Simulation summary

## monoclinic Ga2O3, Cu-for-Ga substitution (Cu_Ga), Ga(oct) site, charge-neutral, spin S = 2/2, N_def = 1×10²⁶ m⁻³
HSE06 (partly with r2SCAN force constants) + T-matrix and Boltzmann transport results
remark: the same calculation in r2SCAN missed its lab check; leaves out scattering by the defect's spin or reorientation; the longest shear waves are probably too slow
mean phonon-defect scattering rate from the mass change alone (1 THz): 0.00062 ns⁻¹

## bare Ir(111), reaction MoO2Cl2 → MoO2Cl* + Cl* (dissociative adsorption), 1.02 nm² cell
r2SCAN+rVV10 results
zero-point correction to the reaction energy (from the separated reactants to the product): 0.01 eV

## gas-phase reaction N2O → N2 + O
ωB97M-V//PBE0-D3(BJ) results
remark: not checked against measurements
reaction enthalpy at 298 K: 162.6 kJ/mol

## bare Cu(111) surface, reaction SiH(NMe2)3 → Si(NMe2)3* + H* (SiH(NMe2)3 = tris(dimethylamino)silane), 0.88 nm² supercell
rev-vdW-DF2//r2SCAN+rVV10 results
remark: not checked against measurements
reaction energy (from the separated reactants to the adsorbed products, with the surface annealed): -1.00 eV

## wurtzite Ga0.75Sc0.25N containing 16.7 at.% indium relative to total cations, zero pressure, one Ga28Sc12In8N48 SQS
DFT (LDA) results
remark: not checked against measurements
lattice constant a: 3.293 Å
lattice constant c: 5.244 Å

## bilayer of MoSSe (S-Mo-Se from the bottom) in AbA BcB stacking, stacking written from the bottom layer up, anion sites capitalized
rev-vdW-DF2 with spin-orbit coupling results
remark: not checked against measurements
theoretical band gap: 0.90 eV

## Ta(NH3)Cl* → Ta(NH2)Cl* + H* on the N-terminated ε-TaN(10-11) surface
rev-vdW-DF2 results
N-H distance in the transition state (breaking bond): 1.28 Å
magnitude of the transition state's imaginary frequency (rigid slab): 1291 cm-1
net Bader charge on the adsorbate in the transition state: 0.81 e
zero-point correction to the forward barrier: -0.14 eV

## reaction Ti(C6H6)2* → Ti(cyclo[CCHCHCHCHCH])(C6H6)* + H* on Si-terminated C49-TiSi2(021) (axes a < c < b)
rev-vdW-DF2 results
remark: this method missed its lab check
activation barrier from the adsorbed reactant: 0.46 eV
energy of the transition state relative to the gas-phase reactant: -0.43 eV

## hydrogenated amorphous carbon (a-C:H) with 36% H (modelled as C96H54), one NH3 molecule, at one cell's lowest site, centred 2.31 Å from the nearest atom of the undisturbed glass, closest contact H to H 2.04 Å, at rest
r2SCAN+rVV10 results
remark: the glass is a bond-switching model; for the intact gas, which may also react with the glass
harmonic wavenumber of the guest with the glass held still (7th highest mode): 400 cm-1
harmonic wavenumber of the guest with the glass held still (8th highest mode): 330 cm-1
harmonic wavenumber of the guest with the glass held still (9th highest mode): 230 cm-1
harmonic wavenumber of the guest with the glass held still (10th highest mode): 190 cm-1
harmonic wavenumber of the guest with the glass held still (11th highest mode): 150 cm-1
harmonic wavenumber of the guest with the glass held still (12th highest mode): 90 cm-1

## one platinum atom on an unsupported, defect-free monolayer of 1H-MoS2, adsorption site, 81-atom periodic sheet
HSE06+rVV10 on r2SCAN+rVV10 geometries results
highest filled level relative to the vacuum (on the atom's side): -6.16 eV
lowest empty level relative to the vacuum (on the atom's side): -4.13 eV

## charge-compensated Zn-doped Hf0.5Zr0.5O2, space group Pbcn (No. 60), 3.12% cation-site doping, 1.56% of O sites vacant, zero pressure, one Zr16Hf15ZnO63 SQS
r2SCAN+rVV10 results
volume per cation site: 36.37 Å³

## orthorhombic Pca2_1 Hf0.5Zr0.5O2 with La and Ga on 6.25% and 6.25% of the cation sites and compensating V_O on 3.12% of the O sites, zero pressure, one Hf14Zr14La2Ga2O62 SQS
DFT-HSE06 results
mean static permittivity (at fixed strain): 23.1
static permittivity along the long axis a (at fixed strain): 21.0
static permittivity along b (at fixed strain): 23.1
static permittivity along the polar axis c (at fixed strain): 25.2

## SiClI3 on Si-terminated Mo3Si(110)
rev-vdW-DF2 results
remark: some starts fell apart, so it may be short-lived
zero-point energy change on adsorption: 0 eV
net Bader charge on the adsorbate: -0.58 e
work function change on adsorption (one adsorbate per 1.35 nm²): 0.27 eV
highest harmonic wavenumber of the adsorbate: 471 cm-1

## missing oxygen atom in a low-density amorphous InGaZnO4 network of 5.24 g/cm³
DD-PBE0 results
remark: a learned potential made the glass; may be too deep; leaves out levels buried in the valence band
standard deviation over sites of the filled Kohn-Sham defect level (charge 0): 0.27 eV

## C in place of one Sc atom 0.2 Å below the Al/Sc-terminated Al3Sc(111) surface, C relaxes off the site
rev-vdW-DF2 results
remark: this method missed its lab check on pure metals; metastable, as a structure with a displaced host atom lies lower
substitution energy (C taken from gaseous CH4 minus 2 H2, Sc returned to solid Sc): 4.02 eV
segregation energy (from the like site 4.9 Å deep, negative if this site is favored): -0.49 eV

## elementary step CH2C(C)NCHC* + O* → CHC(C)NCHC* + OH* on Ni(111)
RPBE//rev-vdW-DF2 results
activation barrier from the separately adsorbed reactants: 1.35 eV

## Pt_i in amorphous TiN, relaxed from the largest voids, site-averaged
PBEsol on r2SCAN geometries results
remark: not checked against measurements; a learned potential made the glass; the glass settled further at some sites
solution energy (against bulk Pt): 0.47 eV

## gas-phase dissociation MgEtCl → MgEt + Cl
B2GP-PLYP-D3(BJ)//ωB97X-D3(BJ) results
remark: not checked against measurements
bond dissociation energy at 0 K: 4.81 eV

## a 2-atom Mn cluster on bare AlN(10-10), lowest flat-lying form
r2SCAN+rVV10 results
remark: the program warned about an electronic state
shortest Mn-Mn distance within the cluster: 3.11 Å
shortest distance to a surface N atom: 2.14 Å
net Bader charge on the cluster: 1.27 e
net Hirshfeld spin moment on the cluster: 8.8 μB
adhesion energy against the free cluster frozen in this shape (positive if bound): 4.77 eV

## bare W(110) surface, MoOF4 adsorbed on a full inhibitor layer of acetylacetone (enol) (bound by Hacac → C5H7O2* + ½ H2; 2.7 per nm²), less one molecule per cell,, 10 Pa gas pressure, 1.48 nm² cell
transition-state theory on optB88-vdW//r2SCAN+rVV10 results
remark: not checked against measurements; its electronic state is in doubt; with estimated vibrations
log10 of the equilibrium fractional coverage by the intact molecule, ignoring reactions (400 °C): 0.0

## P_S in free-standing puckered monolayer SnS
DFT-HSE06 results
remark: such sites, shapes and spins missed their lab check
net spin moment (charge 0): 1 μB
distance from the P atom to its nearest neighbour, Sn (charge 0): 2.58 Å
Bader charge of the P atom (charge 0): -0.94 e
net spin moment (charge -1): 0.0 μB
distance from the P atom to its nearest neighbour, Sn (charge -1): 2.57 Å
Bader charge of the P atom (charge -1): -1.12 e

## Zn_i in amorphous Al2SiO5, in the +1 charge state, mean over the most stable site of each cell
DFT-r2SCAN results
remark: a learned potential made the glass
Bader charge of Zn: 0.82 e
net spin moment: 1 μB

## NH3 adsorbed on α-quartz SiO2(10-10) with 7.6 vicinal silanols per nm², undissociated, 0.76 molecules/nm²
HSE06-D3//r2SCAN+rVV10 results
remark: the same calculation in r2SCAN+rVV10 missed its lab check
adsorption energy (negative if bound): -0.73 eV

## bare β-Si3N4(0001), reaction GaMe3 → GaMe2* + Me* (dissociative adsorption), 1.50 nm² supercell
r2SCAN+rVV10 results
highest occupied level of the slab (before the step, relative to vacuum): -6.21 eV
lowest unoccupied level of the slab (before the step, relative to vacuum): -3.33 eV
change in the cell's outward dipole (with the products adsorbed, from the surface before the step): 0.51 e Å

## pristine Mo(110), C atom (in C8H10O2Ru; bonded to 2 H, C and Ru; one of 2 alike) of reacted tricarbonyl(2,3-dimethylbutadiene)ruthenium (split into C8H10O2Ru (on Mo) and CO (on Mo)), adsorbate coverage of 0.89 per nm²
PBEsol ΔSCF on r2SCAN+rVV10 geometries results
remark: its lab check passed, but had no case like this; other products may be lower
core-level C 1s binding energy (from the Fermi level, calibrated to one measured line): 283.78 eV

## heavily Ta-doped In2O3 (Ia-3) with 3.12% substitution on the In sublattice (9.5×10²⁰ cm⁻³), periodic array of neutral dopants, site beside 6 O, at the undoped r2SCAN lattice, site symmetry 2
DFT-r2SCAN results
remark: not checked against measurements; another form is close in energy, and other methods may prefer it
linear lattice strain per dopant density: 2.45 Å³
theoretical change in the band gap from the dopants' lattice strain alone: -0.040 eV

## SnF4(001), reaction Sn(Me2amd)* + 3 F* → Sn vacancy + SnF3(Me2amd)(g) (Me2amd = N,N'-dimethylacetamidinate) at a top Sn atom (originally bonded to 6 F), 1.65 nm² cell
rev-vdW-DF2//r2SCAN+rVV10 results
remark: not checked against measurements
desorption energy of the etch product: 3.40 eV

## gaseous As(OMe), name: methoxoarsenic
ωB97M-V//ωB97X-D3(BJ) results
remark: not checked against measurements
vertical ionization energy: 8.20 eV
adiabatic ionization energy: 7.94 eV
vertical electron affinity: 0.76 eV
adiabatic electron affinity: 0.89 eV
anion vertical detachment energy: 0.96 eV

## near-interfacial oxygen vacancy in the Si4O5N2/Si(001) system, 0.3 Å into the amorphous Si4O5N2 from interface 1, total charge 0, reaction: Si-Si + H2O → Si-OH + H-Si
HISS results
remark: one path at one site in one model; an end point may not be fully relaxed; the path dips below its end; not checked against measurements
energy of the final state relative to the neutral site alone and H2O in the gas: 0.75 eV

## amorphous Ga-Zn oxide (Ga:Zn = 2:1), O atom (bonded to 2 Ga and 1 Zn; 3.88 Å from the defect) at interstitial H (charge +1; as a hydroxyl; nearest metals Zn at 2.2 Å, Zn at 2.4 Å, Zn at 2.5 Å, Ga at 2.7 Å and Zn at 2.9 Å)
DFT-r2SCAN results
remark: not checked against measurements; a learned potential made the glass; without the cell's charged background, about 0.2 eV higher per unit of positive charge; with the core hole its sign may differ
initial-state O 1s binding-energy shift (relative to its element's mean in the defect-free film): -0.06 eV
initial-state O 1s binding-energy shift (relative to the same atom without the defect): 0.09 eV

## α-Al2O3 [R-3c], C on Al's site, charge 0, spin 1/2, about C3 symmetry, nucleus: Al with 6 O at 1.76 to 2.19 Å, 2.95 Å from the atom with the most spin, mean of 3 alike
DFT-HSE06 results
remark: the sign means little, as η is near 1
quadrupole coupling eQVzz/h of ²⁷Al: -8.18 MHz
field-gradient asymmetry η: 0.95

## pristine Ru(0001), O atom (bonded to H and C, and to Ru of the surface) of intact adsorbed EtOH, adsorbate coverage of 0.99 per nm²
PBEsol ΔSCF on r2SCAN+rVV10 geometries results
core-level O 1s binding energy (from the Fermi level, calibrated to one measured line): 532.86 eV